Computed values

| formula | theory | smallest cross-interface atomic separation [Å] | interfacial dipole [eV] |
|---|---|---|---|
| P63/mmc Ru(10-11) on P21/m HfSe3(001) | r²SCAN+rVV10 | 2.43 | 0.07 |
| P6/mmm TiB2(0001) on I-42d ZnSiAs2(110) | r²SCAN+rVV10 | 2.43 | 0.38 |